With Boltzmann equation in r2SCAN, we obtain for BiNbO4 (space group P-1) (temperature: 300) an average lattice thermal conductivity at room temperature (r2SCAN) of 1.87 W m-1 K-1, a smallest principal value of the lattice thermal conductivity tensor at room temperature from the Boltzmann transport equation with r²SCAN of 1.68 W m-1 K-1, a ratio of κ_L in the most conductive direction to that in the least conductive at room temperature (Boltzmann transport, r²SCAN) of 1.25, an average frequency-normalised phonon broadening at room temperature at the r2SCAN level of 4.2 % and an off-diagonal fraction κ_OD/κ_L at room temperature (BTE, r2SCAN) of 32 %. With r2SCAN, we obtain for Hg2Zn2(SO4)3 (space group C2/c) a volumetric mass density of 5.29 g/cm³, an energy above the lowest-energy combination of other phases of 31 meV atom⁻¹ and an atomization energy per atom of 3.81 eV atom⁻¹. Calculations on BiCl (bismuth chloride) (space group C2/m, No. 12) with r2SCAN+rVV10 yield a mean atomic volume of 31.2 Å³ per atom. Calculations on PbLa2S4 (space group Cc) with r2SCAN+rVV10 yield a calculated band-gap energy of 2.07 eV. Calculations on SrNi2P4 (strontium nickel phosphide) (space group Fddd, No. 70) with r2SCAN yield a magnetic moment per atom of 0.00 μB per atom. Calculations on K2Pb2O3 (potassium lead oxide) (space group I213, No. 199) with r2SCAN yield a static k value of 9.7. With r2SCAN+rVV10, we obtain for BaGa2Te4 (barium gallium telluride) (space group I-4, No. 82) a mean atomic volume of 36.1 Å³ per atom. Calculations on H4K4O (space group Cm, No. 8) with rev-vdW-DF2 yield an energy above the lowest-energy combination of other phases of 10 meV atom⁻¹.